Compound  Symmetry  System  Theory  Computed minimum direct band gap [eV]
ordered BeHg2Te0.5Se2.5  Cm  -4.5% biaxial strain in the (001) plane, other dimensions held  PBE0  1.841